Simulation summary

RePt2 (No. 63) by HSE06 => calculated band gap 0.00 eV
ordered Cs0.4Li0.6At (No. 12), (100)-plane biaxial strain: +3.6% by optB88-vdW => calculated band gap 2.95 eV
MnAu4 (No. 12) by HSE06 (remark: not the ground state) => calculated band gap 0.00 eV
BiSbNb2O8 (Cm) by MGGAC => calculated band gap 2.53 eV